Calculated properties

Crystal  Symmetry  System  Theory  Remark  Result
Si(001)–SiO2 interface model 3  -  Si atom (bonded to 3 Si at 2.35 to 2.50 Å; 2.1 Å from the defect's centre; 3.7 Å into the Si from the interface) at a Si vacancy (charge 0; 4.8 Å into the Si from the interface) in a stack  r²SCAN ΔSCF on HSE06 geometries  atoms' shifts narrowly missed their lab check; one small model of the interface; the frozen core made Si's shifts 12% too large in test molecules  ΔBE (Si 2p, same atom, with defect minus without) 0.09 eV
nitrided SiO2 on the polar faces of 4H-SiC  -  Si atom (bonded to 3 C at 1.89 to 1.90 Å and 1 Si at 2.45 Å; 1.5 Å from the defect's centre; 0.7 Å into the 4H-SiC from the interface at the Si face (0001) of 4H-SiC) at an O vacancy (charge 0; 0.9 Å into the amorphous SiO2 from the interface at the Si face (0001) of 4H-SiC) in a stack  HSE06 ΔSCF  atoms' shifts narrowly missed their lab check; one small model of the interface; the frozen core made Si's shifts 12% too large in test molecules  Si 2p binding energy minus its average over interior sites of the 4H-SiC without the defect -0.23 eV
diamond cubic elemental silicon  Fd-3m  germanium-copper pair (Ge_{Si}–Cu_{i}), charge +1, atom: Si with 3 Si at 2.35 to 2.39 Å, 1 Cu at 2.44 Å and 1 Ge at 2.44 Å, 2.4 Å from the defect  PBEsol ΔSCF on r²SCAN geometries  such values missed their lab check; one k-point can split like atoms by about 0.3 eV; the frozen core may make Si's shifts 10 to 20% too large  Si 2p XPS chemical shift relative to the defect-free host 0.48 eV